TiPtSn(110) on Ga4GeO8(001); r2SCAN+rVV10; work of separation W_sep: 2.51 J/m^2; shortest film–substrate distance: 1.76 Å; interface dipole Δ: -0.97 eV
palladium(111) on tantalum pentoxide (100); r2SCAN+rVV10 (remark: this method failed a lab check: work of separation); work of separation W_sep: 1.24 J/m^2